Computed values

According to r²SCAN, MgPt$_7$ intermetallic (space group No. 225) has a Raman efficiency of the most intense line above 50 cm⁻¹ of 0.0 10⁻⁹ per cm and steradian, a total Raman dS/dΩ (non-LO modes with ω > 50 cm⁻¹) of 0.0 10⁻⁹ per cm and steradian and a frequency of the highest optical mode at q = 0 neglecting LO–TO splitting of 269 cm⁻¹.